First-principles data

With HISS, we obtain for an O vacancy near the interface of orthorhombic HfO2(100) on amorphous Al2O3 (z = 1.9 Å into a-Al2O3 (z = 0 at interface 2), bonding neighbors: 3 Al) (remark: one site in one model; a metastable level in HSE06; not converged with the cell's size; a lower structure may be missing; the same calculation in HSE06 missed its lab check) a transition level above valence band of orthorhombic HfO2 (+2/+1) of 5.15 eV. Calculations on an O vacancy near the interface of orthorhombic HfO2(100) on amorphous SiO2 (site bonded to 2 Hf and 1 Si, 0.3 Å on the orthorhombic HfO2 side of interface 1) with HISS (remark: one site in one model; a metastable level in HSE06; includes a wider rearrangement of the stack; the same calculation in HSE06 missed its lab check) yield a transition level above valence band of orthorhombic HfO2 (+2/+1) of 5.34 eV and a transition level above valence band of orthorhombic HfO2 (+1/0) of 3.57 eV.